Calculated properties

* AuIn3As2Te2 (P-4m2), at 2 GPa: PET-OMat-S (machine-learned potential) lowest ω_opt(Γ) (< 0 if imaginary) 19.24 cm⁻¹
* YHfB4 (Pmmm, #47): DFT (PBEsol) lowest ω_opt(Γ) (< 0 if imaginary) 182.1 cm⁻¹, λ 0.248, average distance an electron travels between collisions at 300 K 16.59 nm
* Sc5C3N (P63mc), +3% shear strain between [0001] and [1-100]: DFT (PBEsol) (remark: doubtful: differences from other cells or methods may come from unequal k-meshes, smearings or other settings) lowest ω_opt(Γ) (< 0 if imaginary) 36.06 cm⁻¹
* SrPb2Bi (P4/mmm): PET-MAD-S 1.6 (machine-learned potential) lowest ω_opt(Γ) (< 0 if imaginary) 28.35 cm⁻¹
* AlScCu2Se4 (I-42m, #121): r2SCAN meta-GGA lowest ω_opt(Γ) (< 0 if imaginary) 56.09 cm⁻¹
* K2GeBr4 (C2/m, #12), lattice fixed to that of K2SnBr4: DFT (PBEsol) lowest ω_opt(Γ) (< 0 if imaginary) -55.06 cm⁻¹
* BeMg2P2 (P3m1, #156): DFT (PBEsol) lowest ω_opt(Γ) (< 0 if imaginary) 123.9 cm⁻¹, average high-frequency dielectric constant 9.288, n_avg (long-wavelength limit, mean over directions) 3.048
* AlScN2 (R3m, #160): DFT (PBEsol) lowest ω_opt(Γ) (< 0 if imaginary) 161.6 cm⁻¹, κl,avg (300 K) 74.74 W m⁻¹ K⁻¹, in-plane (⊥ c) lattice thermal conductivity at 300 K 88.34 W m⁻¹ K⁻¹, lattice thermal conductivity in the c direction at 300 K 47.55 W m⁻¹ K⁻¹, orientation-averaged phonon thermal conductivity at 300 K for isotopically pure material 74.80 W m⁻¹ K⁻¹
* Al3P2As (Imm2, #44), ε_biax = +1.6% in the (001) plane: DFT (PBEsol) lowest ω_opt(Γ) (< 0 if imaginary) 109.0 cm⁻¹, κl,avg (300 K) 39.68 W m⁻¹ K⁻¹, orientation-averaged phonon thermal conductivity at 300 K for isotopically pure material 39.68 W m⁻¹ K⁻¹
* RuFe2Nb9 (C2/m, #12), ε_biax = +1% in the (001) plane: DFT (PBEsol) lowest ω_opt(Γ) (< 0 if imaginary) 103.8 cm⁻¹
* Li2ZnCl2Br2 (Cmmm): DFT (PBEsol) lowest ω_opt(Γ) (< 0 if imaginary) 66.44 cm⁻¹, average high-frequency dielectric constant 3.646, n_avg (long-wavelength limit, mean over directions) 1.909
* Ba4SiGeO8 (Pmn21, #31): r2SCAN meta-GGA lowest ω_opt(Γ) (< 0 if imaginary) 33.12 cm⁻¹
* Ag2SrBaP2 (P-3m1, #164): HSE06 hybrid DFT lowest ω_opt(Γ) (< 0 if imaginary) 75.24 cm⁻¹
* rocksalt ZrC (Fm-3m, #225), ε_biax = +3% in the (110) plane: DFT-LDA lowest ω_opt(Γ) (< 0 if imaginary) 369.5 cm⁻¹
* Hg7S2Se2Te3 (C2/m): MACE-MPA-0 (machine-learned potential) lowest ω_opt(Γ) (< 0 if imaginary) -83.38 cm⁻¹
* AlInAsBi (Pmm2, #25): DFT-LDA lowest ω_opt(Γ) (< 0 if imaginary) 38.82 cm⁻¹